compound & space group & method & orbital moment of the most magnetic atom in PBEsol [μB] \\
\hline
ReMnSi & Pnma & PBEsol with spin-orbit coupling in second variation & 0.10 \\